Q: What does PBEsol give for randomly distributed substitutional Pt on Al sites in cubic intermetallic PtAl (P2₁3) (6.2 per 100 lattice sites, or 12% of the Al sites)?
A: The typical distance from Al to the nearest Al is 2.97 Å, the typical distance from Al to the nearest Pt is 2.54 Å and the typical distance from Pt to the nearest Pt is 2.75 Å.